First-principles data

When a neutral vacant copper site (site 1 of 5) in Cu5Si (pentacopper silicide) in Cm (36-atom cell, Cu-rich) is calculated with r²SCAN, the formation energy is 0.68 eV.
When a neutral vacant selenium site (site 1 of 3) in Pt3TeS2Se3 in P3m1 (36-atom cell, from the pure elements) is calculated with SevenNet-0 (machine-learned potential) (remark: doubtful: it includes the strain energy of another functional's geometry), the formation energy is 0.69 eV.
When a neutral Ni-on-Fe antisite (next to 7 Fe, 4 Ga and 3 Ni) in Fe4NiGa2 in R-3m (28-atom cell, from the pure elements) is calculated with PBEsol, the formation energy is -0.02 eV.
When neutral interstitial sulfur in MgSnS2 in Pmmm (24-atom cell, from the pure elements) is calculated with r²SCAN, the formation energy is 1.24 eV.
We ran mBEEF on a neutral He interstitial in Ca6Sn2O in P-3m1 (27-atom cell, from the pure elements) (remark: doubtful: it includes the strain energy of another functional's geometry) and found that its formation energy is 1.76 eV.
We ran LDA on a neutral Sb-on-Ga antisite (site 1 of 2) in InGaSb2 in R3m (32-atom cell, from the pure elements) (remark: doubtful: it includes the strain energy of another functional's geometry) and found that its formation energy is 1.18 eV.
When a neutral Au vacancy in CaAu2 in Imma (24-atom cell, Ca-rich) is calculated with PET-OMat-S (machine-learned potential), the formation energy is -0.15 eV.
We ran PBEsol on a neutral C-on-Ge antisite (1-fold site) in Ge3SiC4 in Pm (32-atom cell, from the pure elements) and found that its formation energy is 1.41 eV.
We ran PBEsol on a neutral vacant aluminum site (12-fold site) in Ca2PdCuAl4 in Amm2 (32-atom cell, from the pure elements) and found that its formation energy is 1.94 eV.
We ran OFR2 on a neutral vacant zirconium site (4-fold site) in Zr3SiO8 in I-42m (24-atom cell, from the pure elements) (remark: doubtful: it includes the strain energy of another functional's geometry) and found that its formation energy is 15.91 eV.
When a neutral vacant aluminum site (site 3 of 3) in Sc6ZnAl5 in Cmmm (36-atom cell, from the pure elements) is calculated with HSE06 (remark: doubtful: it includes the strain energy of another functional's geometry), the formation energy is 1.70 eV.
When a neutral zirconium antisite on the palladium site (site 2 of 5) in ZrPd14In in P4/mmm (32-atom cell, from the pure elements) is calculated with LDA (remark: doubtful: it includes the strain energy of another functional's geometry), the formation energy is -3.60 eV.
When a neutral vacant selenium site (site 1 of 5) in a sheet of TiSn4S5Se5 (30-atom cell, from the pure elements) is calculated with PET-OMat-S (machine-learned potential), the formation energy is 1.17 eV.
We ran MACE-MPA-0 (machine-learned potential) on a neutral vacant tellurium site in ZnAl2Se3Te in P1 (35-atom cell, from the pure elements) and found that its formation energy is 2.81 eV.
We ran PBEsol on a neutral vacant phosphorus site (next to 4 Ga) in InGa3P2As2 in Amm2 (32-atom cell, from the pure elements) and found that its formation energy is 3.35 eV.
When a neutral Se interstitial in Y6CSe5 in C2/m (36-atom cell, from the pure elements) is calculated with r²SCAN, the formation energy is 1.12 eV.